{"compound": "In₀.₂₅Ga₀.₇₅N (10-10) surface, otherwise clean", "system": "reaction NH3(g) + CH3* → NH2* + CH4(g) (exchange with a surface group; the molecule's H atom bonds to the surface group's C atom, and the rest of the molecule stays on the surface) at a surface Ga atom, N-H at a neighbouring site, 1.39 nm² periodic surface cell", "method": "rev-vdW-DF2//r2SCAN+rVV10", "remark": "not checked against measurements; a higher saddle may lie on the way; one random arrangement of the alloy; the barrier may be largely the molecule's release from another site; the saddle covers only a later part of the step", "activation barrier relative to the adsorbed state [eV]": 1.49, "transition-state energy relative to the separated reactants [eV]": 0.06}
{"compound": "the aqueous cleavage of the Si-N bond of Si(NH2)2(OH)-NH2 (a cluster model of silicon nitride) by H2F3⁻", "system": "3 further explicit waters, etchant at 1 mol/L, associative path", "method": "PBE0-D3(BJ)/SMD//B3LYP-D4", "remark": "this method missed its lab check; the change with temperature is unreliable; ωB97M-V's Si-N barriers are far below those from measured etch rates", "log10 of the Eyring rate constant per bond (s⁻¹) at 80 °C and 1 M etchant": 9.0}
{"compound": "clean CoSi₂(111) surface with Si–Co–Si trilayer termination", "system": "surface Co atom (bonded to 7 Si, and to Ti of the adsorbate; 0.6 Å below the adsorbate-free surface's top heavy atom) beside reacted TiI4 (split into I3Ti (on Co and Si) and I (on Co and Si)), adsorbed at an areal density of 0.91/nm²", "method": "r2SCAN ΔSCF on r2SCAN+rVV10 geometries", "remark": "its lab check passed, but had no case like this; its calibration, in a metal, may not carry over; other products may be lower", "BE(Co 2p3/2) relative to the Fermi edge with single-line experimental calibration [eV]": 778.44}
{"compound": "Bi₃SbTe₆", "space_group": "R-3m, no. 166", "system": "interstitial Ru atom (Ruᵢ), ordered alloy", "method": "r2SCAN+rVV10 with HSE06 band edges", "remark": "a lower state may be missing; spin-orbit coupling matters here, and is left out; a charge may not be stable; less sure for a partly filled d or f shell; this method missed its lab check", "ε(+/0) − E_v [eV]": 0.44, "E_c − ε(+/0) [eV]": 0.26, "ε(0/2−) − E_v [eV]": 0.65, "E_c − ε(0/2−) [eV]": 0.05}
{"compound": "an O vacancy near the interface of amorphous Al2O3 on ZnO(11-20)", "system": "5.5 Å into the ZnO from interface 1, total charge +2, reaction: H in the O vacancy + H on a nearby anion → the vacancy + H2", "method": "r2SCAN + harmonic transition-state theory", "remark": "one path at one site in one model; only H's modes are counted; no tunnelling; not checked against measurements", "reverse-rate isotope ratio, H over D, at T = 125 °C": 2.3, "reverse-rate isotope ratio, H over D, at T = 400 °C": 2.1}
{"compound": "MoOCl₃(ads) → MoCl₃(ads) + O(ads) on Mo(110) at an Al precoverage of 14.3 nm⁻²", "system": "lateral cell area: 1.12 nm²", "method": "r2SCAN+rVV10//rev-vdW-DF2", "remark": "the same calculation in rev-vdW-DF2 missed its lab check on clean surfaces' barriers; it may split as it lands; further bonds break past the saddle", "activation energy from the adsorbed reactant [eV]": 0.23}
{"compound": "diamond (carbon)", "system": "Al–vacancy pair (Al_C–Vac_C), q = -1, S = 1, approximate D_3d symmetry", "method": "PBEsol on HSE06 geometries", "remark": "such values missed their lab check; not corrected for spin contamination", "spin-spin contribution to the zero-field splitting D [MHz]": 776, "unsigned ZFS E value (electron spin dipolar term only) [MHz]": 0.00}
{"compound": "amorphous In-Ga-Zn oxide (In:Ga:Zn = 2:1:3)", "system": "O atom (bonded to 1 In, 1 Ga and 1 Zn; 2.20 Å from the defect) at interstitial H (charge -1; as H on metal; nearest metals Zn at 1.6 Å, Zn at 1.7 Å, Ga at 2.5 Å, Zn at 2.5 Å and Ga at 3.0 Å)", "method": "LAK on r2SCAN geometries", "remark": "such values missed their lab check; a learned potential made the glass; usually not the lowest form at this charge", "¹⁷O quadrupolar coupling constant C_Q [MHz]": 5.72}
{"compound": "rock-salt MgO with 8 Cd for Mg in 16 formula units", "system": "one quasi-random cell, stress-free, space group P1, pseudocubic axes a ≤ b ≤ c", "method": "LDA", "remark": "not checked against measurements", "cell length a [Å]": 4.435, "b [Å]": 4.436, "c-axis lattice constant [Å]": 4.437, "cell volume per formula unit [Å³]": 21.82, "maximum deviation from 90° of the angles between lattice vectors [°]": 0.4}
{"compound": "splitting of surface-bound SiH₂I₂ into surface-bound SiHI₂ and H on the Ni/Si-terminated (111) face of NiSi already carrying 6.9 adsorbed chlorine atoms per square nanometer", "system": "lateral cell area: 1.16 nm²", "method": "harmonic transition-state theory on r2SCAN+rVV10//rev-vdW-DF2", "remark": "the same calculation in rev-vdW-DF2 missed its lab check on clean surfaces' barriers; it may split as it lands", "log10 k_fwd (s⁻¹) at 200 °C": 4.4, "log10 k_fwd (s⁻¹) at 300 °C": 5.9, "log10 k_fwd (s⁻¹) at 400 °C": 6.9}
{"compound": "the second transition state in the aqueous cleavage of the Si-N bond of SiF3-NHSi(CH3)3 (a cluster model of SiCN) by acid hydrolysis with H3O⁺", "system": "3 further explicit waters, etchant at 1 mol/L, associative path; at this point: H transfer", "method": "B3LYP-D4/C-PCM", "Si–N_LG distance (LG: leaving group) [Å]": 1.758, "imaginary frequency magnitude [1/cm]": 898}
{"compound": "4H-SiC", "space_group": "P63mc", "system": "Mg on Si's site next to a vacancy of C, 4H polytype, charge 0, Cs symmetry, local vibrational mode: the highest of 3, mostly of atoms other than the defect's Mg, in a phonon gap", "method": "r2SCAN", "fraction of the mode's kinetic energy on a C atom 2.10 Å from the defect's Mg atom": 0.46, "proportion of the vibrational mode's kinetic energy localised on the magnesium of the defect": 0.04, "normalised kinetic energy distribution (KED) weight of the C atom contributing more to the mode out of 2 nearby": 0.04, "fraction of the mode's kinetic energy on a C atom 2.08 Å from the defect's Mg atom": 0.03, "fraction of the mode's kinetic energy on a nearby C atom (smaller contribution of 2 such atoms)": 0.03}
{"compound": "amorphous In-Zn-O with In:Zn = 5:1", "system": "O atom (bonded to 2 In and 1 Zn; 2.27 Å from the defect) at interstitial H (charge -1; as a hydroxyl; nearest metals Zn at 2.6 Å, In at 2.6 Å, In at 2.7 Å, In at 2.8 Å and In at 2.8 Å)", "method": "r2SCAN", "remark": "not checked against measurements; a learned potential made the glass; it may ionize in a larger cell; metals trap two of the electrons, and in HSE06 such forms are almost never as stable as charge +1; includes a lasting rearrangement of the glass; without the cell's charged background, about 0.2 eV higher per unit of positive charge; with the core hole its sign may differ", "initial-state ΔBE(O 1s) vs. the O mean in the defect-free film [eV]": -0.11, "initial-state contribution to the O 1s binding energy shift, referenced to the same atom with no defect present [eV]": 0.36}
{"compound": "pristine (-111) facet of m-HfO₂", "system": "surface Hf atom (bonded to 6 O, and to O of the adsorbate; 1.3 Å below the adsorbate-free surface's top heavy atom; one of 2 alike) beside intact adsorbed Si(OEt)4, adsorbed at an areal density of 0.76/nm²", "method": "HSE06 ΔSCF on r2SCAN+rVV10 geometries", "remark": "its lab check passed, but had no case like this; its calibration, in a metal, may not carry over; less sure for a transition metal in a compound", "Hf 4f7/2 binding energy (referenced to the vacuum level of the adsorbate-free surface, calibrated to one measured line) [eV]": 21.78}
{"compound": "reaction AlI₃* → AlI₂* + I* on Al/Rh-terminated RhAl(110) precovered with 4.9 I per nm²", "system": "lateral cell area: 1.01 nm²", "method": "harmonic transition-state theory on r2SCAN+rVV10//rev-vdW-DF2", "remark": "the same calculation in rev-vdW-DF2 missed its lab check on clean surfaces' barriers; the barrier may be too high, as the path starts above the reactants' lowest state; any barrier to entering the layer is left out; no saddle, and the path may rise further; may be too fast, as any rise to the separated fragments isn't counted", "log10 of the reactive sticking coefficient at 300 °C, neglecting site blocking by the layer": -2.6}
{"compound": "TiN(111)/o-Hf₀.₅Zr₀.₅O₂/TiN(111) heterostructure with extra O at an areal density of 5.6 nm⁻²", "system": "N atom (bonded to 3 Ti at 1.93 to 2.00 Å and 1 Hf at 2.08 Å; 2.3 Å from the defect's centre; 0.7 Å outside the electrode's outer plane that the polarization points towards) at interstitial F (1.6 Å into the electrode from the electrode's outer plane that the polarization points towards) in a stack", "method": "LAK ΔSCF on r2SCAN geometries", "remark": "atoms' shifts narrowly missed their lab check; one small model of the interface; the oxide has a head-to-head domain wall; includes a wider rearrangement of the stack; atoms move off their sites; the defect has rebonded away from its first site", "N 1s CEBE (zero at E_F, scale calibrated to one measured line) [eV]": 395.89, "N 1s core-level shift relative to the mean binding energy inside the defect-free electrode [eV]": -1.01}
{"compound": "interstitial hydrogen in amorphous SnO₂", "system": "156-atom supercell, sample 4, E_F at the CBM, referenced to ½H₂", "method": "HISS", "remark": "a learned potential made the glass; not checked against measurements", "formation energy of the energetically most favourable site, charge +1 [eV]": -1.73, "energy of formation at the most favourable site (charge -1, only the hydride included at -1) [eV]": -0.15}
{"compound": "amorphous SiO2 with 1.4 free OH per nm²", "system": "etch step (*O)2SiF2 + HF(g) → (*O)SiF3 + *OH (HF breaking the Si-O back bond; once the site has reacted with 1 HF), at the Si that starts bonded to F at 1.58, F at 1.58, O at 1.59 and O at 1.61 Å, whose 1.59 Å bond breaks, 1.45 nm² cell", "method": "transition-state theory on RPBE//r2SCAN+rVV10", "remark": "r2SCAN+rVV10 missed its lab check on barriers; one patch of a glass that a learned potential made; one site of one small amorphous model; the surface is metastable, as it has a lower form", "base-10 logarithm of the reaction rate in s⁻¹ per unoccupied site, starting from the gaseous reactant at 1 Torr and 25 °C": -16.5, "base-10 logarithm of the reaction rate in s⁻¹ per unoccupied site, starting from the gaseous reactant at 1 Torr and 250 °C": -8.5, "base-10 logarithm of the reaction rate in s⁻¹ per unoccupied site, starting from the gaseous reactant at 1 Torr and 600 °C": -4.2}
{"compound": "interstitial-type O defect near the boundary of non-crystalline HfO₂ on non-crystalline InGaZn₄O₇", "system": "depth of 0.5 Å in amorphous InGaZn₄O₇ from interface 1, 2 O neighbor(s) in charge state +2, 2 Hf and 1 Zn neighbor(s) in charge state -2", "method": "HSE06", "remark": "one site in one model; a metastable level; its depth differs with its charge; this method missed its lab check", "trap energy E_T − E_V for the +2/+1 transition, with respect to the a-InGaZn₄O₇ valence band [eV]": 1.63, "E_CBM(a-InGaZn₄O₇) − ε(+2/+1) [eV]": 0.84, "trap energy E_T − E_V for the +2/+1 transition, with respect to the a-HfO₂ valence band [eV]": 1.37, "E_CBM(a-HfO₂) − ε(+2/+1) [eV]": 4.18}
{"compound": "dangling bond on a Si atom bonded to three N, with H added, near the interface of Si₃N₄ on the polar orientations of GaN", "system": "amorphous Si₃N₄ on GaN(000-1) (N face), interface no. 2, 5.1 Å from the interface into the Si₃N₄", "method": "HISS", "remark": "one site in one model; a lower structure may be missing; not checked against measurements", "H binding energy E_b (free-atom reference, positive if bound, E_F at GaN midgap) [eV]": 4.10, "binding energy relative to an isolated H atom with the Fermi level at the conduction band minimum of GaN (positive = bound) [eV]": 3.52}
{"compound": "amorphous In-Ga-Zn oxide (In:Ga:Zn = 3:1:1)", "system": "O atom (bonded to 2 In and 1 Ga; 3.52 Å from the defect) at interstitial H (charge -1; as a hydroxyl; nearest metals Zn at 2.3 Å, In at 2.4 Å, In at 2.5 Å, In at 3.0 Å and In at 3.2 Å)", "method": "r2SCAN", "remark": "such values missed their lab check; a learned potential made the glass; it may ionize in a larger cell; metals trap two of the electrons, and in HSE06 such forms are almost never as stable as charge +1", "¹⁷O quadrupolar coupling constant C_Q [MHz]": 4.67, "EFG asymmetry parameter η": 0.57}
{"compound": "N on O's site near the interface of amorphous Al2O3 on amorphous In3GaZn2O8", "system": "0.1 Å into the amorphous In3GaZn2O8 from interface 1, at a site bonded to 1 Al + 1 Ga + 1 In", "method": "HSE06", "remark": "one site in one model; not converged with the cell's size; this method missed its lab check", "effective electron correlation energy, U_eff, of the defect in charge state 0 [eV]": 0.08}
{"compound": "crystalline MnCl₂", "space_group": "R-3m", "system": "etch reaction MnCl2(s) + 2 NMe3(g) → MnCl2(NMe3)2(g)", "method": "ωB97M-V//r2SCAN+rVV10", "remark": "only r2SCAN+rVV10 has a lab check's verdict", "overall energy of reaction per atom etched [eV]": 0.05}
{"compound": "otherwise H-covered Si(110)", "system": "gain peak (mostly the Si-H stretch of SiH bonded to Ge and two Si) in the infrared difference spectrum (after less before, reacting groups only, field normal to the surface, 20 cm-1 line width) of the step B2H6(g) → BH3* + BH3(g) (at two bonded surface atoms (bare Ge and bare Ge)), 1.3 nm² cell", "method": "r2SCAN+rVV10", "remark": "the product may have lower forms", "harmonic vibrational frequency [1/cm]": 2153}
{"compound": "a-InGaZnO (In:Ga:Zn = 1:4:1)", "system": "Ga atom (bonded to 4 O at 1.82 to 1.87 Å), defect-free, melt-quenched sample 5", "method": "HSE06 on r2SCAN geometries", "remark": "such values missed their lab check; a learned potential made the glass", "C_Q (e²qQ/h) of ⁷¹Ga [MHz]": 21.3}
{"compound": "GaN (gallium(III) nitride)", "system": "W-for-Ga substitution (W_Ga), charge +2, spin 1/2, about Cs symmetry, nucleus: Ga with 4 N at 1.92 to 2.00 Å, 3.27 Å from the atom with the most spin, mean of 2 alike", "method": "DD-PBE0 on HSE06 geometries", "⁶⁹Ga quadrupolar coupling constant C_Q [MHz]": 24.4, "atomic spin population (Voronoi partitioning) [electrons]": 0.015}
{"compound": "Re (rhenium)", "space_group": "P6₃/mmc, no. 194", "system": "isolated [2-1-10] wire in vacuum, 0.97 nm in diameter,, 14 atoms per unit cell, T = 300 K, transport along the wire axis", "method": "PBEsol on rescaled r2SCAN geometries", "remark": "not checked against measurements", "Sharvin conductance at a Fermi-level offset of -0.2 eV [G₀]": 13.2, "Sharvin conductance at a Fermi-level offset of -0.1 eV [G₀]": 13.3, "Sharvin conductance at a Fermi-level offset of +0.1 eV [G₀]": 13.5, "Sharvin conductance at a Fermi-level offset of +0.2 eV [G₀]": 13.6}
{"compound": "A-lanthanum(III) oxide", "system": "Zn-for-La substitution (Zn_La), charge +1, spin 1, about Cs symmetry, nucleus: La with 7 O at 2.35 to 2.81 Å, 2.76 Å from the atom with the most spin, mean of 2 alike", "method": "DD-PBE0 on HSE06 geometries", "remark": "a lower, rearranged state exists", "atomic spin population (Voronoi partitioning) [electrons]": -0.005}
{"compound": "Si₂N₂O with an amorphous structure", "system": "reaction Si-O + H2S → Si-SH + H-O of one molecule with one Si-O bond, a single typical 1.64 Å bond between the attacked Si (bound to 1 O, 3 N) and the leaving O (bound to 2 Si, bond angle 133°)", "method": "r2SCAN+rVV10", "remark": "not checked against measurements; a learned potential made the glass; other bonds change too", "reactant complex energy with respect to the isolated molecule and the empty glass [eV]": 1.63}
{"compound": "substrate-free HfO₂ film 6 cation layers thick, cut parallel to the (001) plane of the monoclinic P21/c crystal", "system": "(2×1) slab cell, clean, 2 Nd-for-Hf substitution and 1 V_O per 53 Å² surface unit cell, dopants at the slab centre", "method": "r2SCAN on r2SCAN+rVV10 geometries", "remark": "not checked against measurements; the doped film is only metastable", "ΔE_sol for host + hexagonal Nd₂O₃ → Nd-doped host + monoclinic HfO₂ [eV per Nd]": 0.915, "magnitude of the doping-induced change in the vacuum-level step [eV]": 0.59}
{"compound": "the reaction Si2Cl6* → SiCl2SiCl3* + Cl* on Si-terminated PtSi(011) (axes b < a < c) precovered with 17.7 Pt per nm²", "system": "1.58 nm² cell", "method": "r2SCAN+rVV10//rev-vdW-DF2", "remark": "the same calculation in rev-vdW-DF2 missed its lab check on clean surfaces' barriers; it binds differently on the clean surface", "change in transition-state energy from the clean surface, with both energies relative to the gas [eV]": -0.64}
{"compound": "α-Al2O3", "space_group": "R-3c", "system": "Ca on Al's site next to Si on Al's site, charge +2, spin 1, about C1 symmetry, nucleus: Si with 6 O at 1.80 to 1.84 Å, part of the defect, 5.28 Å from the atom with the most spin", "method": "HSE06", "remark": "the isotropic part lacks core polarization", "isotropic part of the ²⁹Si hyperfine tensor [MHz]": 0.22, "anisotropic HF interaction constant b for ²⁹Si (defined by A∥ = a + 2b) [MHz]": -0.09}